Simulation summary

DFT (PBEsol) predicts that a (100) slab of Mg-Cu compound MgCu5 (C2/m, #12) (7.8 Å film) has a work function φ of 4.60 eV.
r2SCAN+D3(BJ) gives a neutral missing Mo atom (Va(Mo)) (site 1 of 3) in Mo3VS5Se3 (P3m1, #156) (36-atom cell) an avg. 1NN radial relaxation around the defect (+ outward, − inward) of 0.006 Å and a maximum host-atom displacement of 0.167 Å.
r2SCAN meta-GGA predicts that As on the P site (As(P)) (site 3 of 4) in PtSi4P4 (P1, #1) (12.5% As) has a theoretical electronic gap between occupied and empty levels of 0.094 eV.
DFT (PBEsol) predicts that a (110) slab of Sc-Pd-In compound ScPdIn2 (C2/m, #12) (6.7 Å film) (remark: doubtful) has a density of states within about 0.2 eV of the Fermi energy of 0.835 states/eV per atom.
TASK gives Ge on the Sn site (Ge(Sn)) in Sr-Au-Zn-Sn compound SrAuZn2Sn (I4mm, #107) (20% Ge) a density of states within about 0.4 eV of the Fermi energy of 0.289 states/eV per atom.
r2SCAN meta-GGA gives Sn on the Al site (Sn(Al)) (site 2 of 3) in La-Pt-Cu-Al compound La2PtCu3Al4 (C222, #21) (1 in 12) a unit-cell edge length a of 6.060 Å, a b of 6.085 Å, a cell parameter along the c axis of 10.36 Å, a mean distance between the dopant and its 4 nearest neighbours of 2.621 Å and a change in cell volume per atom of 1.222 %.
N12 gives a neutral missing O atom (v(O)) in YRuPO (P4/nmm, #129) (32-atom cell, from the pure elements) (remark: doubtful: it includes the strain energy of another functional's geometry) a defect formation enthalpy ΔHf of 5.17 eV.
DFT (PBEsol) predicts that Ba8Rh2AsP (P-1, #2) has a formation energy of -0.46 eV/atom.
HSE06 hybrid DFT predicts that perovskite potassium iron(II) fluoride has a largest atomic spin magnetic moment of 3.746 Bohr magnetons. As measured, it has an ordered moment of 4.4 μB (perovskite, for Fe, neutron diffraction).
DFT-LDA gives a neutral missing Al atom (v(Al)) (site 3 of 3) in ordered In0.625Al0.375As (Pm, #6) (32-atom cell) a theoretical largest energy gap near the Fermi level of 0.222 eV and a theoretical electronic gap between occupied and empty levels of 0.000 eV.
HISS predicts that a (100)-oriented film of barium cobalt silicide BaCoSi2 (about 10 Å thick (on the ordered crystal's own axes), with Ca for the outermost Ba) has a density of states within about 0.2 eV of the Fermi energy of 0.365 states/eV per atom.
HSE06 hybrid DFT predicts that a (101) slab of titanium rhodium antimonide Ti5RhSb2 (I4/mcm, #140) (6.9 Å film) has a work function φ of 3.77 eV.
MS-PBEl gives WNi3Zn2 (P4/mmm) a density of states within about 0.2 eV of the Fermi energy of 0.562 states/eV per atom.
r2SCAN+D4 gives a neutral As-on-P antisite (next to 1 Al and 3 Ga) in Ga5Al3P2As6 (Pm) (32-atom cell, from the pure elements) a defect formation enthalpy ΔHf of 0.16 eV.
r2SCAN meta-GGA gives Sb on the Ge site (Sb(Ge)) in La3GeS2 (P-3m1, #164) (1 in 4) a unit-cell edge length a of 4.310 Å, a cell parameter along the c axis of 10.41 Å, a mean distance between the dopant and its 6 nearest neighbours of 3.131 Å and a change in cell volume per atom of 1.007 %.
HSE06 hybrid DFT gives Fe on the Mo site (Fe(Mo)) in Ti-Nb-Mo compound TiNbMo2 (P4/mmm, #123) (1 in 16) an energy of substitution of 0.69 eV.
DFT (PBEsol) predicts that the (110) surface of VCr2Mn (F-43m) (10.0 Å film) (remark: doubtful) has a magnetic moment of 0.12 μB per atom.
mBEEF gives Te on the S site (Te(S)) (next to 1 Ag, 2 Cr and 1 Ti) in silver chromium titanium sulfide AgCrTiS4 (I2_12_12_1, #24) (1 in 16) a total magnetic moment per cell of 12 Bohr magnetons and a largest atomic spin magnetic moment of 3.022 Bohr magnetons.
rMS-RPBEl gives Mg substituting for Al in InAlAs2 (P3m1) (1 in 9) a theoretical largest energy gap near the Fermi level of 0.734 eV and a theoretical electronic gap between occupied and empty levels of 0.000 eV.
r2SCAN meta-GGA predicts that a (101) slab of Ni-Cu compound NiCu4 (I4/mmm, #139) (7.4 Å film) has a work function φ of 4.58 eV.
GAM predicts that La on the Ca site (La(Ca)) in BaCaCuBiO5 (P4mm, #99) (1 in 4) has a density of states within about 0.4 eV of the Fermi energy of 0.244 states/eV per atom, a total magnetic moment per cell of 0.017 Bohr magnetons and a largest atomic spin magnetic moment of 0.001 Bohr magnetons.
MS-B86bl gives Li on the Fe site (Li(Fe)) in sodium iron hydride NaFeH3 (P6_3/mmc, #194) (1 in 6) (remark: doubtful: it includes the strain energy of another functional's geometry) an energy of substitution of -2.34 eV.
DFT (PBEsol) predicts that Ti on the Mn site (Ti(Mn)) in Mn-Co-Al compound MnCo2Al (Fm-3m, #225) (1 in 8) has a density of states within about 0.4 eV of the Fermi energy of 0.591 states/eV per atom, a near-EF spin polarization of 72.10 %, a total magnetic moment per cell of 29.03 Bohr magnetons and a largest atomic spin magnetic moment of 2.667 Bohr magnetons.
PET-OMAD-S (machine-learned potential) predicts that Al on the B site (Al(B)) (3-fold site) in lanthanum metaborate (C2/c, #15) (1 in 12) has an energy of substitution of -0.90 eV.